{"formula": "cubic ordered Mg0.25Cd0.75Se", "sg": "P-43m", "xc": "r2SCAN+rVV10 with independent particles and r2SCAN+rVV10's gap", "ε∞ (IPA)": 6.02, "variation of the optical absorption onset with polarisation [eV]": 0.00}
{"formula": "NaNbI2Cl6", "sg": "P-1", "case": "gap: HSE06, wavelength: 620, thickness: 500", "xc": "r2SCAN with independent particles and HSE06's gap", "ε∞ (IPA)": 4.86}
{"formula": "tetragonal Ag2SrGeS4", "sg": "I-42m", "xc": "r2SCAN with independent particles and r2SCAN's gap", "ε∞ (IPA)": 6.52, "variation of the optical absorption onset with polarisation [eV]": 0.02}
{"formula": "alpha-NaAsF6", "case": "gap: HSE06, wavelength: 589, thickness: 500", "xc": "r2SCAN with independent particles and HSE06's gap", "ε∞ (IPA)": 1.87}
{"formula": "SnI3Cl3", "sg": "P-1", "xc": "r2SCAN+rVV10 with independent particles and HSE06's gap", "ε∞ (IPA)": 4.87, "variation of the optical absorption onset with polarisation [eV]": 0.69, "theoretical maximum solar cell efficiency for a film 500 nm thick [%]": 13.0, "optical absorption coefficient α at 589 nm [per μm]": 0.00}
{"formula": "orthorhombic LuTeCl", "sg": "Pmmn", "xc": "an independent-particle absorption spectrum (r2SCAN+D4, shifted to HSE06's gap)", "ε∞ (IPA)": 5.60, "long-wavelength birefringence in the independent-particle approximation": 0.391, "long-wavelength refractive index (IPA)": 2.37, "calculated optical absorption edge minus bandgap [eV]": 1.04}
{"formula": "monoclinic NbS2I2", "sg": "C2/m", "xc": "an independent-particle absorption spectrum (r2SCAN+D3, shifted to HSE06's gap)", "ε∞ (IPA)": 6.49, "variation of the optical absorption onset with polarisation [eV]": 0.37, "calculated optical absorption edge minus bandgap [eV]": 0.44}
{"formula": "tetragonal VRhO4", "sg": "I41md", "case": "gap: own, wavelength: 589, thickness: 500", "xc": "r2SCAN with independent particles and r2SCAN's gap", "ε∞ (IPA)": 16.67}
{"formula": "orthorhombic MgSrSi", "sg": "Pnma", "case": "gap: HSE06, wavelength: 589, thickness: 500", "xc": "r2SCAN with independent particles and HSE06's gap", "ε∞ (IPA)": 15.77}
{"formula": "cubic ScAgRb2Cl6", "sg": "Fm-3m", "xc": "r2SCAN+rVV10 with independent particles and HSE06's gap", "ε∞ (IPA)": 3.11, "Vd": 32.8, "variation of the optical absorption onset with polarisation [eV]": 0.00, "optical absorption coefficient α at 589 nm [per μm]": 0.00}
{"formula": "orthorhombic SnICl", "sg": "Pnma", "xc": "r2SCAN+rVV10 with independent particles and HSE06's gap", "ε∞ (IPA)": 6.20, "Vd": 9.4, "variation of the optical absorption onset with polarisation [eV]": 0.18, "theoretical maximum solar cell efficiency for a film 500 nm thick [%]": 2.9, "optical absorption coefficient α at 589 nm [per μm]": 0.00}
{"formula": "orthorhombic GeTe", "sg": "Pmn21", "xc": "r2SCAN with independent particles and optB86b-vdW's gap", "ε∞ (IPA)": 43.56, "variation of the optical absorption onset with polarisation [eV]": 0.17, "measured": "GeTe (R3m): electronic permittivity = 35 (2e+20 carriers per cm³)"}